Calculated properties

SrZrO3 crystallized in a perovskite lattice, film orientation (001), biaxial strain 0%, space group Pnma (No. 62), pseudocubic frame with a ≤ b
functional: DFT-PBEsol
remark: the same calculation in PBEsol on the r2SCAN+rVV10 structure missed its lab check
ion-clamped dielectric constant in the a direction: 4.68
ε^∞_bb: 4.65
optical dielectric constant along the c axis: 4.68

N(OH) → N + OH (gas phase)
functional: ωB97M-V//ωB97X-D3(BJ)
remark: not checked against measurements
bond dissociation energy at 0 K: 3.14 eV

baddeleyite (ZrO2), ruthenium dopant on a zirconium site (RuZr), spin state with total moment 2 μB for defect charge 0 and 1 μB for defect charge -1
functional: DD-r2SCAN
remark: the host also self-traps holes; from an extrapolated curve; such barriers missed their lab check, and real ones can be far lower
E_b,p (classical, CC diagram, q = -1 before capture): 1.59 eV

C6H7N3O2(2−) (solvent: water), singlet; ligand, in any protonation state: L-histidinate
functional: B3LYP-D4/C-PCM with no outer waters
N–H bond length of the H with the most positive partial charge: 1.023 Å
vibrational zero-point energy: 351.7 kJ/mol

Cu (Fm-3m), C atoms randomly occupying interstitial sites, concentration of 12.0 per 100 host sites
functional: r2SCAN on PBEsol geometries
density of states at the Fermi level: 0.30 states/(eV atom)

amorphous phase of In-Ga-Zn-O with 3:1:1 cation stoichiometry, O atom (bonded to 3 In and 1 Zn; 2.79 Å from the defect) at an O vacancy (charge +2; the missing O was bonded to 4 In; nearest metals In at 2.3 Å, In at 2.4 Å, In at 2.5 Å, In at 2.6 Å and In at 3.6 Å)
functional: DFT (r2SCAN)
remark: such values missed their lab check; a learned potential made the glass; the sign means little, as η is near 1
¹⁷O quadrupole coupling C_Q (eQV_zz/h): -2.57 MHz
η (EFG): 0.97

gaseous CoF2Cl⁺, sextet, cation of: chlorodifluorocobalt
functional: ωB97X-D3(BJ)
remark: a ground state's spin is unsure
harmonic frequency 1 of 6 (lowest to highest): 80 cm-1
harmonic frequency 2 of 6 (lowest to highest): 89 cm-1
harmonic frequency 3 of 6 (lowest to highest): 136 cm-1
harmonic frequency 4 of 6 (lowest to highest): 266 cm-1
harmonic frequency 5 of 6 (lowest to highest): 726 cm-1
harmonic frequency 6 of 6 (lowest to highest): 874 cm-1

amorphous phase of In-Ga-Zn-O with 1:1:2 cation stoichiometry, O atom (bonded to 2 In, 1 Ga and 1 Zn; to 2 In and 2 Zn without the defect; 3.55 Å from the defect) at interstitial H (charge -1; as a hydroxyl; nearest metals Zn at 2.4 Å, Zn at 2.5 Å, In at 2.7 Å, Zn at 2.8 Å and Zn at 3.3 Å)
functional: DFT (r2SCAN)
remark: such values missed their lab check; a learned potential made the glass; metals trap two of the electrons, and in HSE06 such forms are almost never as stable as charge +1; includes a lasting rearrangement of the glass
¹⁷O quadrupole coupling C_Q (eQV_zz/h): -0.98 MHz
η (EFG): 0.36

transition state of the gas-phase reaction MoO2Br2 + cyclo[NHSiH2NHSiH2] → MoO(cyclo[NSiH2NHSiH2])(OH)Br2, singlet path; second reactant: a molecular model of a silazane ring of two Si; surface modeled: silicon nitride
functional: ωB97X-D3(BJ)
breaking H–N bond length: 1.41 Å
H-N Mayer bond order (breaking bond): 0.26
bond-forming Mo···N distance: 2.13 Å
Mayer bond order between the bond-forming Mo and N atoms: 0.71
bond-forming H···O distance: 1.12 Å
Mayer bond order between the bond-forming H and O atoms: 0.62

antipolar orthorhombic (Pbca) Hf0.5Zr0.5O2 doped with 3.12 cat.% Ca, charge-compensated by oxygen vacancies on 1.56% of the O sites, epitaxial constraint: polar phase (001), biaxial strain -2%, orientation of lowest energy for this phase, 1 SQS, Zr16Hf15CaO63
functional: DFT (r2SCAN)
remark: not checked against measurements
minimum pseudocubic lattice parameter: 4.954 Å
intermediate edge length of the pseudocubic cell: 5.164 Å
largest pseudocubic lattice parameter: 5.268 Å

interstitial H at the coincidence interface of Si-terminated CoSi2(111) with two sheets of graphene, one solute in every 1.10 nm², 3:7 surface cells coincident, 10.9° twist, graphene lattice strained by 0.1% and 0.1%
functional: RPBE+D4
remark: not checked against measurements; an idealized interface, with no sites tried inside the graphene
interstitial segregation energy from bulk CoSi2 at the lowest-energy segregation site (negative if exothermic): -1.28 eV

gaseous F3NO⁺, doublet, in loosely held pieces, cation of: trifluoramine oxide
functional: ωB97X-D3(BJ)
least positive Hirshfeld spin population of any fluorine atom: 0.00
most positive spin population of an individual fluorine atom from Hirshfeld analysis: 1